* rutile-type TiO2 with 1 N and 1 F substituted on the O sublattice per 8-formula-unit cell, T = 0 K, single domain, strain fixed at the zero-stress geometry, most favorable configuration found, SG Cm, ideal rutile cell axes, a ≤ b: r²SCAN+rVV10 with PBEsol's Born charges and ε∞ (remark: this method missed its lab check; undoped rutile TiO2 comes out much too soft) Tr(ε_static)/3 121, total (electronic + ionic) dielectric constant along a 99.4, εb(0) 99.4, static permittivity parallel to the c axis 164
* monoclinic (P21/c) HfO2 with Y on 12.5% of the cation sites, Si on 6.25% of the cation sites and compensating vacancies on 3.12% of the O sites, stress-free, one quasi-random Hf26Y4Si2O62 cell: PBEsol mean static dielectric constant at fixed strain 17.2, minimum principal value of the static relative permittivity tensor at fixed strain 15.0, intermediate principal value of the clamped static dielectric tensor 17.7, maximum principal static dielectric constant, strain-clamped 19.0
* Hf0.5Zr0.5O2, tetragonal, S.G. P42/nmc, 37.5% of cation sites occupied by Ti, zero external stress, random alloy modelled by one Ti12Hf10Zr10O64 SQS: PBEsol (remark: the same calculation in r2SCAN+rVV10 missed its lab check; the tetragonal cell is distorted, and is tetragonal only on average) mean static dielectric constant at fixed strain 45.1, minimum principal value of the static relative permittivity tensor at fixed strain 22.6, intermediate principal value of the clamped static dielectric tensor 48.3, maximum principal static dielectric constant, strain-clamped 64.3
* tetragonal (P42/nmc) phase of Hf0.5Zr0.5O2 doped with La on 6.25% of cation sites, with 1.56% of the O sites vacant for charge compensation, zero external stress, random alloy modelled by one Hf15Zr15La2O63 SQS: HSE06 (remark: the same calculation in r2SCAN+rVV10 missed its lab check; the tetragonal cell is distorted, and is tetragonal only on average) mean static dielectric constant at fixed strain 45.2, minimum principal value of the static relative permittivity tensor at fixed strain 21.4, intermediate principal value of the clamped static dielectric tensor 40.5, maximum principal static dielectric constant, strain-clamped 73.7
* rutile TiO2 with 1 Sr for Ti and 2 F for O in 16 formula units, lowest arrangement found, stress-free, space group P1, the ideal rutile cell's axes a ≤ b, single domain at 0 K and fixed strain: PBEsol (remark: the same calculation in r2SCAN+rVV10 missed its lab check; the rutile cell can't hold a distortion that may lower it; the cell is polar, so this may be a frozen ferroelectric's response; undoped rutile TiO2 comes out much too soft) Tr(ε_static)/3 162, total (electronic + ionic) dielectric constant along a 121, εb(0) 103, static permittivity parallel to the c axis 263
* tetragonal (P42/nmc) ZrO2 with Yb on 12.5% of the cation sites and compensating vacancies on 3.12% of the O sites, stress-free, one quasi-random Zr28Yb4O62 cell: PBEsol (remark: the same calculation in r2SCAN+rVV10 missed its lab check) mean static dielectric constant at fixed strain 35.8, minimum principal value of the static relative permittivity tensor at fixed strain 26.7, intermediate principal value of the clamped static dielectric tensor 39.2, maximum principal static dielectric constant, strain-clamped 41.5
* tetragonal (P42/nmc) phase of ZrO2 doped with Dy on 6.25% of cation sites, with 1.56% of the O sites vacant for charge compensation, zero external stress, random alloy modelled by one Zr30Dy2O63 SQS: PBEsol (remark: the same calculation in r2SCAN+rVV10 missed its lab check) mean static dielectric constant at fixed strain 43.5, minimum principal value of the static relative permittivity tensor at fixed strain 22.7, intermediate principal value of the clamped static dielectric tensor 52.9, maximum principal static dielectric constant, strain-clamped 55.0
* perovskite BaSnO3, (001) film at -1% biaxial strain, space group I4/mcm, pseudocubic axes a ≤ b, single domain at 0 K and fixed strain: PBEsol (remark: not checked against measurements; functionals give different space groups) Tr(ε_static)/3 19.8, static dielectric constant εs normal to the film plane 21.4, total (electronic + ionic) dielectric constant along a 19.1, εb(0) 19.1, static permittivity parallel to the c axis 21.4
* a (001) superlattice of rutile TiO2 and ZrO2, 2 and 2 cation planes in turn, stress-free, space group I-4, the ideal rutile cell's axes a ≤ b, single domain at 0 K and fixed strain: PBEsol (remark: the same calculation in r2SCAN+rVV10 missed its lab check; undoped rutile TiO2 comes out much too soft) Tr(ε_static)/3 67.1, out-of-plane static dielectric constant 63.2, total (electronic + ionic) dielectric constant along a 69.0, εb(0) 69.0, static permittivity parallel to the c axis 63.2
* polar orthorhombic Hf0.5Zr0.5O2 (space group 29) with cation-site Sc at 6.25% and compensating O vacancies on 1.56% of the O sublattice, (111) growth plane, -1% biaxial strain, disorder represented by a single quasi-random Hf15Zr15Sc2O63 supercell: LDA (remark: not checked against measurements) mean static dielectric constant at fixed strain 22.0, clamped out-of-plane dielectric constant of the film (static) 22.3, mean optical dielectric constant 5.29, clamped static relative permittivity along a (long axis) 19.4, static relative permittivity εr along the b axis at constant strain 23.4, clamped static relative permittivity along the polar axis c 23.4
* Hf0.5Zr0.5O2:Si (18.8 cat%) in the monoclinic P21/c phase, zero external stress, random alloy modelled by one Hf13Zr13Si6O64 SQS: PBEsol mean static dielectric constant at fixed strain 18.6, minimum principal value of the static relative permittivity tensor at fixed strain 16.7, intermediate principal value of the clamped static dielectric tensor 18.7, maximum principal static dielectric constant, strain-clamped 20.2
* tetragonal HfO2 (P42/nmc), on a (011) polar-phase template at +2% epitaxial strain, each phase in its own minimum-energy orientation: r²SCAN (remark: the same calculation in r2SCAN+rVV10 missed its lab check; the tetragonal cell is distorted, and is tetragonal only on average) mean static dielectric constant at fixed strain 28.8, static ε^S33 in the film frame, with the fourfold axis in the film plane 38.0, minimum principal value of the static relative permittivity tensor at fixed strain 17.6, intermediate principal value of the clamped static dielectric tensor 30.7, maximum principal static dielectric constant, strain-clamped 38.0
* tetragonal (P42/nmc) phase of ZrO2 doped with Y on 6.25% of cation sites, with 1.56% of the O sites vacant for charge compensation, polar-phase (111) in-plane lattice, ε∥ = -1%, this phase in its lowest-energy epitaxial orientation, single quasirandom Zr30Y2O63 supercell: r²SCAN (remark: the same calculation in r2SCAN+rVV10 missed its lab check) mean static dielectric constant at fixed strain 50.1, clamped static out-of-plane κ for a fourfold axis about 55° to the film normal 63.8, minimum principal value of the static relative permittivity tensor at fixed strain 20.6, intermediate principal value of the clamped static dielectric tensor 45.7, maximum principal static dielectric constant, strain-clamped 84.1
* tetragonal (P42/nmc) phase of HfO2 doped with Sc on 6.25% of cation sites, with 1.56% of the O sites vacant for charge compensation, polar-phase (111) in-plane lattice, ε∥ = 0%, this phase in its lowest-energy epitaxial orientation, single quasirandom Hf30Sc2O63 supercell: LDA (remark: the same calculation in r2SCAN+rVV10 missed its lab check; the tetragonal cell is distorted, and is tetragonal only on average) mean static dielectric constant at fixed strain 27.5, clamped static out-of-plane κ for a fourfold axis about 55° to the film normal 25.7, minimum principal value of the static relative permittivity tensor at fixed strain 21.4, intermediate principal value of the clamped static dielectric tensor 26.5, maximum principal static dielectric constant, strain-clamped 34.7
* anatase polymorph of TiO2 with 1 Al and 1 Sb incorporated substitutionally at Ti sites for every 8 formula units, energetically most favorable arrangement found, stress-free cell (P-42m), referred to ideal anatase axes with a ≤ b, mechanically clamped single-domain response at 0 K: LDA (remark: the same calculation in r2SCAN+rVV10 missed its lab check) Tr(ε_static)/3 29.2, total (electronic + ionic) dielectric constant along a 34.8, εb(0) 34.8, static permittivity parallel to the c axis 17.9
* polar orthorhombic (space group No. 29, Pca2_1) ZrO2 containing Nb on 12.5% of cation sites and compensating cation-site vacancies on 3.12% of cation sites, zero external stress, random alloy modelled by one Zr27Nb4O64 SQS: LDA mean static dielectric constant at fixed strain 25.4, clamped static relative permittivity along a (long axis) 22.7, static relative permittivity εr along the b axis at constant strain 27.0, clamped static relative permittivity along the polar axis c 26.4
* tetragonal (P42/nmc) phase of ZrO2 doped with Sc on 6.25% of cation sites, with 1.56% of the O sites vacant for charge compensation, zero external stress, random alloy modelled by one Zr30Sc2O63 SQS: PBEsol (remark: the same calculation in r2SCAN+rVV10 missed its lab check) mean static dielectric constant at fixed strain 47.5, minimum principal value of the static relative permittivity tensor at fixed strain 21.0, intermediate principal value of the clamped static dielectric tensor 59.4, maximum principal static dielectric constant, strain-clamped 62.1
* monoclinic (P21/c) HfO2 with N on 3.12% of the anion sites and compensating vacancies on 1.56% of the O sites, clamped to the polar phase's (111) plane at 0% biaxial strain, in its own lowest orientation, Hf32O61N2 cell: r²SCAN (remark: not checked against measurements; the monoclinic phase is strongly distorted) mean static dielectric constant at fixed strain 25.0, strain-clamped static permittivity along the film normal, long axis at ~55° and twofold axis at ~55° to the normal, normal within its acute angle 22.1, mean optical dielectric constant 4.61, minimum principal value of the static relative permittivity tensor at fixed strain 15.9, intermediate principal value of the clamped static dielectric tensor 23.9, maximum principal static dielectric constant, strain-clamped 35.2
* t-phase Hf0.5Zr0.5O2 (space group P42/nmc) with 12.5 cation% Gd and 12.5 cation% Ta, zero external stress, random alloy modelled by one Hf12Zr12Gd4Ta4O64 SQS: LDA (remark: the same calculation in r2SCAN+rVV10 missed its lab check) mean static dielectric constant at fixed strain 34.3, minimum principal value of the static relative permittivity tensor at fixed strain 25.2, intermediate principal value of the clamped static dielectric tensor 37.8, maximum principal static dielectric constant, strain-clamped 39.9
* tetragonal (P42/nmc) phase of ZrO2 doped with Cd on 3.12% of cation sites, with 1.56% of the O sites vacant for charge compensation, zero external stress, random alloy modelled by one Zr31CdO63 SQS: r²SCAN (remark: the same calculation in r2SCAN+rVV10 missed its lab check) mean static dielectric constant at fixed strain 54.4, minimum principal value of the static relative permittivity tensor at fixed strain 19.3, intermediate principal value of the clamped static dielectric tensor 70.5, maximum principal static dielectric constant, strain-clamped 73.5
* monoclinic HfO2 (P21/c) missing 3.12% of its O atoms, with the resulting vacancies uncompensated, in its most stable orientation for a coherent match to the (001) plane of the polar polymorph under +2% biaxial strain, Hf32O62 supercell: r²SCAN (remark: not checked against measurements) mean static dielectric constant at fixed strain 17.9, static out-of-plane κ at fixed strain, long and twofold axes in the film plane 20.4, mean optical dielectric constant 4.96, minimum principal value of the static relative permittivity tensor at fixed strain 15.0, intermediate principal value of the clamped static dielectric tensor 18.2, maximum principal static dielectric constant, strain-clamped 20.5
* Hf0.5Zr0.5O2, tetragonal, S.G. P42/nmc, 6.25% of cation sites occupied by Ge, polar-phase (111) in-plane lattice, ε∥ = -2%, this phase in its lowest-energy epitaxial orientation, single quasirandom Hf15Zr15Ge2O64 supercell: PBEsol (remark: the same calculation in r2SCAN+rVV10 missed its lab check; the tetragonal cell is distorted, and is tetragonal only on average) mean static dielectric constant at fixed strain 32.3, clamped static out-of-plane κ for a fourfold axis about 55° to the film normal 34.7, minimum principal value of the static relative permittivity tensor at fixed strain 19.8, intermediate principal value of the clamped static dielectric tensor 35.6, maximum principal static dielectric constant, strain-clamped 41.7
* tetragonal (P42/nmc) phase of ZrO2 doped with Nd on 12.5% of cation sites, with 3.12% of the O sites vacant for charge compensation, zero external stress, random alloy modelled by one Zr28Nd4O62 SQS: HSE06 (remark: the same calculation in r2SCAN+rVV10 missed its lab check) mean static dielectric constant at fixed strain 38.7, minimum principal value of the static relative permittivity tensor at fixed strain 25.5, intermediate principal value of the clamped static dielectric tensor 37.1, maximum principal static dielectric constant, strain-clamped 53.6
* perovskite cell of 8 SrTiO3 units with 2 of its strontium atoms replaced by barium, one quasi-random cell, stress-free, space group Cm, pseudocubic axes a ≤ b ≤ c, single domain at 0 K and fixed strain: LDA (remark: the same calculation in r2SCAN+rVV10 missed its lab check; a very soft mode makes the permittivity uncertain along one axis; the cell is polar, so this may be a frozen ferroelectric's response; its symmetry isn't settled; omits the quantum motion that keeps real SrTiO3 non-polar) Tr(ε_static)/3 454, total (electronic + ionic) dielectric constant along a 610, εb(0) 378, static permittivity parallel to the c axis 378